First-principles data

crystal & space group & method & energy of formation [eV per atom] & lab value \\
\hline
nickel palladium telluride (NiPd7Te) & Amm2 & r2SCAN meta-GGA & -0.11 & - \\
Li3PO4 & I-42m & r2SCAN meta-GGA & -2.57 & Li3PO4 (phase not stated): formation enthalpy -2095.8 kJ/mol, or -2.7152 eV/atom (298.15 K) \\